Within r²SCAN, a random alloy of Li0.25Ag0.75TaO3 in R3c is found to have an E_f of -2.39 eV per atom.

Within r²SCAN, a random alloy of Sc0.75Cr0.25N in #225 is found to have an E_f of -1.83 eV per atom.

A random alloy of Sn0.758Zr0.242Se2 in P-3m1 was studied in r2SCAN+rVV10, where its E_f equals -0.68 eV per atom.

Ta5MnRu4 in #123 was studied in r²SCAN, where its E_f equals -0.31 eV per atom.

Within r²SCAN, a random alloy of Ti0.25V0.75Au4 in #87 is found to have an E_f of -0.14 eV per atom.

In the lab, BaSi2O5 (Pnma) shows a formation enthalpy of -585.5 kcal/mol, or -3.174 eV/atom (298 K). Within r²SCAN, BaSi2O5 in #15 is found to have an E_f of -3.17 eV per atom.

Within r2SCAN+U, a random alloy of Y0.125Gd0.875TiO3 in Pnma is found to have an E_f of -3.55 eV per atom.

Within r2SCAN+rVV10, CsHgGeSe3 in #12 is found to have an E_f of -0.65 eV per atom.

Within r2SCAN+U, a random alloy of SrV0.25Nb0.75O3 in #221 is found to have an E_f of -3.19 eV per atom.

A random alloy of HgCdTe (Hg content 62.9%) in #216 was studied in r2SCAN+rVV10, where its E_f equals -0.29 eV per atom.

Ag2VF8 in #12 was studied in r2SCAN+rVV10, where its E_f equals -2.20 eV per atom.

A random alloy of (Ga0.875Sb0.125)2O3 in #12 was studied in r²SCAN (remark: The cell didn't keep the structure that is given, since its atoms moved up to 1.1 Å from their sites, so its values are those of a distorted form), where its E_f equals -1.91 eV per atom.

Within r2SCAN+rVV10, TcSO6F in #14 is found to have an E_f of -1.45 eV per atom.

Within r2SCAN+rVV10, a random alloy of B0.933Mn0.067N in #194 (remark: The cell didn't keep the structure that is given, since its atoms moved up to 1.2 Å from their sites and it was strained by 9%, so its values are those of a distorted form) is found to have an E_f of -1.25 eV per atom.

AgZnInTe3 in #8 was studied in r2SCAN+rVV10, where its E_f equals -0.38 eV per atom.

Ba4Mo3O10 in #12 was studied in r2SCAN+U, where its E_f equals -2.66 eV per atom.